hybrid DFT (HSE06) gives Li53N18H (space group P3m1) a V/N of 8.3 Å³ per atom. DFT (r2SCAN) predicts that Cu₂Al₂Te₃S (space group #5) has an ε∞ (r2SCAN) of 8.09. hybrid DFT (HSE06) predicts that Y4As2S3 (space group P-3m1) has a calculated band gap Eg of 1.27 eV. DFT (r2SCAN) gives ZrPtGa₂ (space group #63) a V/N of 16.8 Å³ per atom. r2SCAN+rVV10 gives TlAgCd₂S₄ (space group #31) an enthalpy of formation of -0.49 eV per atom. DFT (PBEsol) predicts that Pt₃Si (space group #129) has an enthalpy of formation of -0.57 eV per atom. Measurements on Pt3Si (phase not stated) find a formation enthalpy of -211 kJ/mol, or -0.546 eV/atom (298 K). DFT (r2SCAN) gives Ti₁₂Co₁₃ZnAl₃₃ (space group #123) a shear modulus of elasticity of 99 GPa and a modulus of elasticity of 242 GPa. PBEsol against the same mixture relaxed again gives Lu14Si14O47 (space group Cm) (compare: mixture) an energy above the competing phase assemblage at the GGA-PBEsol level of 36 meV/atom. DFT (r2SCAN) predicts that ScTaCN (space group #129) has a shear modulus of elasticity of 208 GPa and a modulus of elasticity of 496 GPa. DFT (r2SCAN) gives Ta₂W₂C₃N (space group #35) a crystallographic density Dx of 15.04 g cm⁻³, a ΔE vs. competing phases of 133 meV/atom, a cohesive energy per atom of 7.90 eV per atom and a density of states at the Fermi energy of 0.41 per eV per atom. DFT (r2SCAN) predicts that BiInSn₆Te₈ (space group #225) has a compression modulus of 42 GPa. DFT (r2SCAN) gives ScNi (space group Pm-3m) a current spin polarization P (majority minus minority) of 0.00 %, a ħω_p (minimum over directions) of 6.58 eV, a maximum directional plasma frequency ωp,max of 6.58 eV, a ρλ product of 7.2 10⁻¹⁶ Ω m², a ρλ along the best axis of 7.2 10⁻¹⁶ Ω m² and a resistivity–mean free path product along the least favorable axis of 7.2 10⁻¹⁶ Ω m². DFT (r2SCAN) predicts that VW8In (space group P4/nmm) has a net spin moment of 0.00 μB/atom. r2SCAN+rVV10 gives NbNF (space group #123) a compression modulus of 241 GPa. G0W0@r2SCAN (with r2SCAN's spin-orbit coupling added) gives Mg₅Tl₂In₁₂Si₅As₄P₂₀ (space group #121) a calculated min. direct gap (G0W0, incl. SOC) of 1.37 eV and a calculated ΔEg (direct minus fundamental, SOC-corrected G0W0) of 0.00 eV. DFT (r2SCAN) gives the (411) facet of Pd₄Pt₄Bi (space group #139) a work function of 5.01 eV.